Calculated properties

crystal  space group  system  functional  cell volume per atom [A^3/atom]
HfSi3O8  Fmm2  under 3 GPa  PBEsol  19.9
NiNa3KO3  Cc  -  PBE+U  16.2